r2SCAN meta-GGA run on beta-gallia, complex of a S-on-O substitution and a Ga self-interstitial finished: E_bind (isolated defects minus complex) for (S_O–Ga_i)[+] from S_O[0] + Ga_i[+] = 0.20 eV
DD-RSH-CAM run on AlTbSr2Se5 (Cmc2_1, no. 36), Li-on-Sr substitution, on the 4a site, fractional coordinates 0, 0.12, 0 (remark: 4f levels left out) finished: (-/+) thermodynamic transition level above the valence band edge = 0.66 eV, (-/+) thermodynamic transition level below the conduction band edge = 2.24 eV